| formula | space group | case | method | remark | result |
|---|---|---|---|---|---|
| monoclinic Ag₂Te₂Se | C2/m | (100)-oriented surface, 13.8 Å film | HISS | - | electronic DOS in a window of about ±0.2 eV centered on the Fermi energy 0.303 states/eV per atom |
| hexagonal La₂PdAgGe₂ | P6̄m2 | (112̄0)-oriented surface, 4.4 Å film | PBEsol | - | electronic DOS in a window of about ±0.2 eV centered on the Fermi energy 1.148 states/eV per atom |
| InAl3P4 | Cm | - | r2SCAN | - | theoretical max. energy gap near EF 2.015 eV; theoretical electronic gap between occupied and empty levels 2.015 eV |
| monoclinic Mn₅Fe₇Pd₂Ni₂ | Pm | - | PBEsol | doubtful | electronic DOS in a window of about ±0.4 eV centered on the Fermi energy 1.090 states/eV per atom; spin polarization near EF -9.46 %; largest local magnetic moment (spin contribution) 2.685 μ_B |
| RuIn2BiO8 | Cmmm | neutral In vacancy, 24-atom cell | r2SCAN | - | avg. 1NN radial relaxation around the defect (+ outward, − inward) 0.095 Å; maximum change in position of a host atom 0.210 Å |
| trigonal ordered Mg₀.₅Cd₀.₂₅Hg₀.₂₅Se | P3m1 | - | N12 | doubtful | relative permittivity εr (electronic contribution, averaged over directions) 7.794; static refractive index n(0) averaged over directions 2.792 |
| tetragonal Zr₂ZnIn | P4/mmm | - | PBEsol | - | formation enthalpy -0.33 eV per atom |
| Sr2MgS2I2 | I4/mmm | - | N12 | - | hole effective mass mh* harmonically averaged over directions 0.788 m_0; VRH shear modulus G 19.72 GPa; E_VRH 49.93 GPa; single-crystal elastic constant C11 74.89 GPa; single-crystal elastic constant C12 30.23 GPa; single-crystal elastic constant C13 18.67 GPa |